Calculations on a (110) film of CoSi2 (about 9 Å thick, with vanadium in place of the outermost silicon) with GGA-PBEsol yield a mean nearest-neighbour distance of 2.292 Å, a vertical height h between the lowest and highest atoms of 7.773 Å and a separation between a replacement atom and the closest atom in the rest of the thin film of 2.293 Å.
With GGA-PBEsol, we obtain for the tetragonal TeSe(001) surface [P4/mmm, tetragonal] (9.4 Å thick layer) a mean nearest-neighbour distance of 2.792 Å, a slab thickness between the outermost nuclei of 5.860 Å and a shortest interatomic distance of 2.654 Å.
With GGA-PBEsol, we obtain for the (11-20) surface of NiFe [P-6m2] (6.2 Å film) a mean nearest-neighbour distance of 2.408 Å, a slab thickness between the outermost nuclei of 4.897 Å and a shortest interatomic distance of 2.396 Å.
Calculations on the (110) surface of rutile TiO2 [P42/mnm] (12.9 Å film) with LDA yield a mean nearest-neighbour distance of 1.856 Å, a slab thickness between the outermost nuclei of 12.39 Å and a shortest interatomic distance of 1.785 Å.
With r²SCAN, we obtain for the orthorhombic BeZn2S2Se(010) surface [Imm2, orthorhombic] (11.1 Å thick layer) a mean nearest-neighbour distance of 2.189 Å, a slab thickness between the outermost nuclei of 9.346 Å and a shortest interatomic distance of 2.078 Å.
With GGA-PBE, we obtain for the (101) surface of L10 PdZn [P4/mmm] (17.7 Å film) a mean nearest-neighbour distance of 2.644 Å, a slab thickness between the outermost nuclei of 15.68 Å and a shortest interatomic distance of 2.590 Å.
Calculations on the tetragonal In2AlAs3(100) surface [I-4m2, tetragonal] (6.3 Å thick layer) with r²SCAN yield a mean nearest-neighbour distance of 2.549 Å, a slab thickness between the outermost nuclei of 4.821 Å and a shortest interatomic distance of 2.446 Å.
With GGA-PBE, we obtain for the monoclinic TiGe2O6(001) surface [C2, monoclinic] (5.9 Å thick layer) (remark: doubtful) a mean nearest-neighbour distance of 1.715 Å, a slab thickness between the outermost nuclei of 4.639 Å and a shortest interatomic distance of 1.646 Å.
With GGA-PBE, we obtain for the L12 PtNi3(111) surface (8.4 Å thick layer) a mean nearest-neighbour distance of 2.543 Å, a slab thickness between the outermost nuclei of 6.345 Å and a shortest interatomic distance of 2.526 Å.
With GGA-PBE, we obtain for the orthorhombic MnFeNi2(110) surface [Pmmm, orthorhombic] (6.3 Å thick layer) a mean nearest-neighbour distance of 2.453 Å, a slab thickness between the outermost nuclei of 4.502 Å and a shortest interatomic distance of 2.423 Å.
Calculations on a sheet of WMoSe2STe with GGA-PBEsol yield a mean nearest-neighbour distance of 2.486 Å, a vertical height h between the lowest and highest atoms of 3.523 Å, a cell length a of 3.299 Å, a cell parameter along the b axis of 5.691 Å, a mean bond length at the S site for 3-fold coordination of 2.402 Å and a mean bond length at the Se site for 3-fold coordination of 2.527 Å.
With PBE+D3(BJ), we obtain for a sheet of FeOCl-type TiNI (1-layer) a mean nearest-neighbour distance of 2.274 Å, a vertical height h between the lowest and highest atoms of 5.775 Å, a cell length a of 3.501 Å and a cell parameter along the b axis of 3.946 Å.
Calculations on the orthorhombic In3P2Sb(010) surface [Imm2, orthorhombic] (19.4 Å thick layer) with GGA-PBEsol yield a mean nearest-neighbour distance of 2.581 Å, a slab thickness between the outermost nuclei of 17.70 Å and a shortest interatomic distance of 2.533 Å.
Calculations on the (010) surface of WMo2AlN4 [Cm] (4.6 Å film) with GGA-PBE yield a mean nearest-neighbour distance of 1.906 Å, a slab thickness between the outermost nuclei of 3.331 Å and a shortest interatomic distance of 1.814 Å.
With r2SCAN+D3(BJ), we obtain for a sheet of GeAsSe [Pnna] (2 layers) a mean nearest-neighbour distance of 2.391 Å, a vertical height h between the lowest and highest atoms of 9.364 Å and a mean spacing of neighbouring layers of 5.997 Å.
With r²SCAN, we obtain for the monoclinic TaVO5(010) surface [P21/m, monoclinic] (5.6 Å thick layer) a mean nearest-neighbour distance of 1.772 Å, a slab thickness between the outermost nuclei of 5.529 Å and a shortest interatomic distance of 1.585 Å.